We ran GGA-PBEsol on Si substituting for C (next to 4 Ta and 2 W) in Ta5WC6 (space group C2/m) (1 in 18) and found that its density of states within about 0.4 eV of the Fermi level is 0.364 states/eV per atom.
We ran HSE on neutral nitrogen at an interstitial site (N_i) in BaLaTi2O6 (space group P4/mmm, no. 123) (30-atom cell, from the pure elements) (remark: doubtful: it includes the strain energy of another functional's geometry) and found that its formation energy is 2.63 eV.